DFT results

Sn4TeS7 (Fmm2) by r2SCAN+D3(BJ) → V/N 27.4 Å³ per atom
(100) Br3 Cl1 Cs2 Hg1 surface (Immm), film 5.4 angstroms in thickness by HSE → calculated min. direct gap 3.606 eV
Ba2MgSeO6 (Fm-3m) by GGA-PBEsol (remark: without LO-TO splitting) → maximum zone-center phonon frequency (no LO-TO splitting) 664 1/cm
La6Au3Cd2Cu10Sn9 (P2), far pair by HSE → mean density of states in a window of roughly ±0.4 eV centred on EF 0.354 states/eV per atom